Computed values

DFT-LDA gives C_Pb in alpha-lead(IV) oxide [Pbcn, #60] (1 in 8) a calculated gap between filled and empty levels of 0.000 eV.
HSE gives Hg2SSe [I-42d] a calculated gap between filled and empty levels of 0.042 eV.
DFT-LDA predicts that a (101) slab of MgSc₄Al₅ [P4/mmm, #123] (9.3 Å film) has a work function of 3.7 eV.
r2SCAN+D3(BJ) predicts that a neutral Ir vacancy in IrRh7 [Fm-3m] (32-atom cell) has a density of states within about 0.4 eV of the Fermi level of 1.236 states/eV per atom.